First-principles data

| Crystal | Space group | System | Theory | Result |
|---|---|---|---|---|
| SrRuTeO$_6$ | P312 | uniaxially strained by -0.8% along [0001] | HSE06 | net magnetic moment μ 0.22 Bohr magnetons per atom |
| Cd$_5$Cu | Pmmm | same cell size and shape as Ag$_5$Cu | r2SCAN+D4+SOC | DOS near E$_F$ (about ±0.2 eV) 0.276 states/eV per atom |
| InAlAsSb | P222$_1$ | - | MACE-MPA-0 (machine-learned potential) | cell volume per atom 29.5 A^3/atom |
| TiAuAl | F-43m | - | r2SCAN | calculated density 8.082 g cm⁻³; average nearest-neighbour interatomic distance 2.627 angstrom; unit cell dimension a 6.068 angstrom; average distance from the Ti site to its 4 nearest neighbors 2.627 angstrom |